Task: estimate the DD-RSH-CAM result for In2P2S2Te5Se (space group No. 1) (+1% [010] uniaxial strain, lateral dimensions fixed).
Answer: calculated smallest direct gap 1.569 eV

Q: What does DFT-HSE06 give for Sr6STeSe4 (space group C2/m)?
A: The calculated smallest direct gap is 3.393 eV.

Task: estimate the HSE03 result for AgCuCo2O4 (space group No. 187).
Answer: calculated smallest direct gap 2.865 eV

Q: What does B1WC give for Cs2Na2Mg4SbAs3 (space group No. 107) (under biaxial strain of -1.2% in the (001) plane)?
A: The calculated smallest direct gap is 1.631 eV.

Q: What does AM05 give for Ag2VPO6 (space group No. 12) (under biaxial strain of -1% in the (010) plane)?
A: The calculated smallest direct gap is 1.792 eV.

Task: estimate the vdW-DF2 result for Ge4RuP4 (space group No. 1) (under biaxial strain of +1.5% in the (001) plane).
Answer: calculated smallest direct gap 1.135 eV

Task: estimate the evGW@r²SCAN result for Sc3InN4 (space group No. 139) (under 4.5 GPa).
Answer: calculated smallest direct gap 2.041 eV

Task: estimate the r²SCAN+D4 result for ZnAsSe2S (space group P-1) (on the lattice of ZnPSe2S).
Answer: calculated smallest direct gap 1.418 eV

Task: estimate the DFT-HSE06 result for BeCdSeTe (space group Pmm2) (+0.5% biaxial strain in the (100) plane).
Answer: calculated smallest direct gap 1.751 eV, strain energy 0.425 meV atom⁻¹ and mean in-plane stress (negative in compression) 0.547 GPa

Q: What does GLLB-SC give for TiSiC2 (space group No. 115)?
A: The calculated smallest direct gap is 1.613 eV.

Task: estimate the DFT-HSE06 result for CsMg2Cd2Bi3 (space group No. 99).
Answer: calculated smallest direct gap 0.483 eV

Q: What does sX-LDA give for MgCd2ZnO4 (space group No. 160) (under +5.4% shear between [0001] and [11-20])?
A: The calculated smallest direct gap is 1.357 eV.